Simulation summary

the reaction Ru(cyclo[C(CH(CH2)(CH3))CHCHC(CH3)CHCH])* → Ru* + cyclo[C(CH(CH2)(CH3))CHCHC(CH3)CHCH]* on Ru(10-15) was studied in RPBE//rev-vdW-DF2 (remark: the barrier may be far too high, as the path may not begin at the reactant's lowest pose), where its forward barrier Ea,fwd, referenced to the adsorbed reactant equals 1.14 eV.

Within r2SCAN+rVV10//rev-vdW-DF2, IrHF5(a) → IrF5(a) + H(a) on the Ir(111) facet (remark: the same calculation in rev-vdW-DF2 missed its lab check) is found to have a forward barrier Ea,fwd, referenced to the adsorbed reactant of 0.07 eV.

Within r2SCAN+rVV10//rev-vdW-DF2, bond scission in SiH3Cl* yielding SiH3* + Cl* on hexagonal MoSi2(10-11) terminated by Si atoms (remark: the same calculation in rev-vdW-DF2 missed its lab check; the saddle is mainly another motion than the bond's breaking; further bonds break past the saddle) is found to have a forward barrier Ea,fwd, referenced to the adsorbed reactant of 0.22 eV and an ETS − E(gas-phase reactant) of -0.12 eV.

Within RPBE//rev-vdW-DF2, MoO2F* → MoO2* + F* on Mo(110) precovered with 16.9 Si/nm² (A = 1.12 nm²) (remark: the surface itself rearranges; the layer rearranges into a higher form than its reference, and a lower one may exist; an adsorbed state may be short-lived; the barrier may be too high, as the path starts above the reactants' lowest state) is found to have a forward barrier Ea,fwd, referenced to the adsorbed reactant of 0.40 eV.

Within optB88-vdW//rev-vdW-DF2, the decomposition of adsorbed Al(CH3CH(CH3)O)Cl2 to surface-bound Al(CH3CH(CH3)O)Cl and one Cl adatom on the Al-terminated (110) surface of Al3Ti (remark: the same calculation in rev-vdW-DF2 missed its lab check; the top lies below the separated reactants or products) is found to have a forward barrier Ea,fwd, referenced to the adsorbed reactant of 0.28 eV and an ETS − E(gas-phase reactant) of -2.44 eV.

Within rev-vdW-DF2, dissociation of adsorbed AlFI into adsorbed AlF and an adsorbed I atom on Al-terminated γ-TiAl(110) (remark: this method missed its lab check) is found to have a forward barrier Ea,fwd, referenced to the adsorbed reactant of 0.28 eV.

the decomposition of adsorbed SiOC(CF3)(CHC(CF3)(O)) to adsorbed hexafluoroacetylacetonate and an adsorbed silicon atom on Cu(111) (hfac: hexafluoroacetylacetonate) was studied in optB88-vdW//rev-vdW-DF2 (remark: the same calculation in rev-vdW-DF2 missed its lab check; only an estimate, as no saddle converged; the top lies below the separated reactants or products), where its forward barrier Ea,fwd, referenced to the adsorbed reactant equals 0.35 eV.

Al(N(CH3)2)2(Me-amd)(ad) → Al(N(CH3)2)(Me-amd)(ad) + N(CH3)2(ad) (IrAl(110) slab, Al/Ir termination) (Me-amd: N,N'-dimethylacetamidinate) was studied in RPBE//rev-vdW-DF2, where its forward barrier Ea,fwd, referenced to the adsorbed reactant equals 0.80 eV and its ETS − E(gas-phase reactant) equals 0.37 eV.

SiCl2OCH(CH3)2(a) → CH3CH(CH3)O(a) + SiCl2(a) on the Si-terminated (111) surface of TiSi2 with the C54 structure was studied in rev-vdW-DF2 (remark: this method missed its lab check), where its forward barrier Ea,fwd, referenced to the adsorbed reactant equals 0.68 eV.

the reaction Ti(NH3)CpCl3* → Ti(NH2)CpCl3* + H* on N/Ti-terminated TiN(100) was studied in RPBE//rev-vdW-DF2, where its forward barrier Ea,fwd, referenced to the adsorbed reactant equals 0.73 eV.

the reaction AlH3Cl* → AlH2Cl* + H* on Al/Co-terminated CoAl(110) was studied in rev-vdW-DF2 (remark: this method missed its lab check; the barrier may be too low, as DFT didn't follow the whole path), where its forward barrier Ea,fwd, referenced to the adsorbed reactant equals 0.03 eV.

Within r2SCAN+rVV10//rev-vdW-DF2, Al–N(CH3)2 bond cleavage in Al(N(CH3)2)2Br* giving Al(N(CH3)2)Br* + N(CH3)2* on the Al termination of Al3Ta(110) (remark: the same calculation in rev-vdW-DF2 missed its lab check) is found to have a forward barrier Ea,fwd, referenced to the adsorbed reactant of 1.04 eV and an ETS − E(gas-phase reactant) of -2.31 eV.